DFT results

## KHgTl (P63/mmc)
r2SCAN results
net moment: 0.00 μB per atom

## MnCo2As (Cmcm)
r2SCAN results
net moment: 1.84 μB per atom

## MnCrGeO₆ (Amm2)
r2SCAN+U results
remark: the magnetic order is undecided
net moment: 0.00 μB per atom

## Na₃Sr₃GaP₄ (P6₃mc)
r2SCAN+rVV10 results
net moment: 0.00 μB per atom